NbMoS4 (space group P-6m2, hexagonal); DFT (LDA) (remark: doubtful); DOS near EF (about ±0.4 eV) 0.362 states/eV per atom
Mg4ZnO5 (space group I4/mmm), (110) surface, 4.2 Å film; DFT-PBEsol; valence band maximum below the vacuum level 4.89 eV
RuCoSi2 (space group P21, monoclinic); DFT-PBEsol; magnetic moment 0.19 μ_B/atom
MnNi2TiO6 (space group R3, rhombohedral), lead incorporated on the nickel sublattice (site 1 of 2), site fraction 1/8; DFT-PBEsol; ΔE_sub 1.53 eV
galena (PbS) (space group Fm-3m), (001) surface, 14.7 Å film; DFT-PBEsol; electron affinity 3.63 eV; vs experimental value: PbS (Fm-3m): electron affinity 4.6 eV (300 K)
(11-20)-oriented CdPbSSe surface (space group R3m, rhombohedral), 4.1 Å slab; vdW-DF-C09 (remark: doubtful: it includes the strain energy of another functional's geometry); surface formation energy 0.46 J/m2
LaIrSi3 (space group I4mm, tetragonal), neutral missing silicon atom (4-fold site), 25-atom supercell, referenced to the pure elements; DFT (r2SCAN) (remark: doubtful: it includes the strain energy of another functional's geometry); defect formation enthalpy ΔHf 2.07 eV
Fe6PtNi (space group P4/mmm, tetragonal); DFT (r2SCAN); DOS near EF (about ±0.4 eV) 0.676 states/eV per atom; spin polarization P close to the Fermi level -62.63 %; largest single-site spin moment (m_max) 2.972 μ_B
Li6GeMoO8 (space group P2, monoclinic); LAK (remark: doubtful: it includes the strain energy of another functional's geometry); enthalpy of formation -2.28 eV per atom
Ge2BiSbTe5 (space group R3m, rhombohedral), neutral fluorine interstitial, 36-atom supercell, referenced to the pure elements; r2SCAN+rVV10; defect formation enthalpy ΔHf -2.14 eV
Cs2PbCdBr3Cl3 (space group Pmmm, orthorhombic); DFT (r2SCAN); cell volume per atom 35.3 Å3/atom
ordered Sr0.5Ca0.5CO3 (space group Pmc21, orthorhombic); DFT-PBE; calculated VBM–CBM gap 4.80 eV
(11-20)-oriented lutetium fluoride surface (space group P-3m1, trigonal), 7.7 Å slab; WC; electron affinity 1.73 eV
(11-20)-oriented CGeSi6 surface (space group P3m1, trigonal), 3.7 Å slab; DFT-PBE; mean distance to the closest neighbouring atom 2.129 Å; height difference between the highest and lowest nuclei in the film 2.521 Å; minimum interatomic distance 1.823 Å
η-AuSn4 (space group Ccce), (110) surface, 8.5 Å film; DFT (r2SCAN); workfunction 4.20 eV
(110)-oriented ordered Sc0.5Al0.5N surface (space group P4/mmm, tetragonal), 8.6 Å slab; DFT-PBEsol; surface formation energy 1.17 J/m2
Tl2NiSnTe4 (space group I-42m); DFT-PBEsol; magnetic moment 0.07 μ_B/atom
Pd3AuInSn (space group P3m1, trigonal), neutral missing palladium atom (next to 3 Au, 2 In, 3 Pd and 3 Sn), supercell of 36 atoms; DFT (r2SCAN); DOS near EF (about ±0.4 eV) 0.368 states/eV per atom
ordered W0.5Mo0.5S0.5Te1.5 (space group P3m1, trigonal), selenium incorporated on the tellurium sublattice (site 1 of 3), site fraction 1/12; rev-vdW-DF2; ΔE_sub -0.67 eV
IrAg (space group P-6m2, hexagonal); DFT (r2SCAN); calculated VBM–CBM gap 0.00 eV
(100)-oriented Zn3SeTe2 surface (space group Imm2, orthorhombic), 8.4 Å slab; HSE06@PBE; calculated VBM–CBM gap 2.76 eV
Sn3Se3S2O, sheet; HSE03; electron affinity 4.78 eV
(10-10)-oriented CuZn surface (space group R-3m, rhombohedral), 6.0 Å slab; DFT-PBEsol; mean distance to the closest neighbouring atom 2.491 Å; height difference between the highest and lowest nuclei in the film 5.058 Å; minimum interatomic distance 2.464 Å
ordered MoS1.5Se0.5 (space group P-3m1, trigonal), iodine incorporated on the selenium sublattice, site fraction 1/6; r2SCAN+rVV10 (remark: doubtful); total spin moment per cell 0.479 μ_B; largest single-site spin moment (m_max) 0.103 μ_B
tin monoxide (space group Pmn21, orthorhombic), 2D slab, 1L nanosheet; r2SCAN+rVV10; energy of cleavage 0.36 J/m2
(11-20)-oriented lanthanum yttrium oxide surface (space group P-3m1, trigonal), 3.8 Å slab; hybrid DFT (HSE06); calculated VBM–CBM gap 3.85 eV
TaMoTe3Se, 2D slab; WC (remark: doubtful); workfunction 5.24 eV
(100)-oriented SnSi2 surface (space group I-4m2, tetragonal), 8.2 Å thick hydrogen-passivated film; DFT-PBEsol; valence band maximum below the vacuum level 4.47 eV
Hf2SnS6 (space group C2/m), sheet, 1 layer; DFT-PBEsol (remark: doubtful: it includes the strain energy of another functional's geometry); enthalpy of formation -1.18 eV per atom
(110)-oriented MoReS2Te2 surface (space group Imm2, orthorhombic), 10.2 Å slab; PET-MAD-S 1.6 (machine-learned potential); surface formation energy 0.56 J/m2
Na5SrCaP3 (space group I-4m2), (100) surface, 9.9 Å film; DFT-PBE; electron affinity 2.30 eV
(11-20)-oriented GeC5 surface (space group P3m1, trigonal), 6.9 Å slab; DFT-PBEsol; calculated VBM–CBM gap 0.00 eV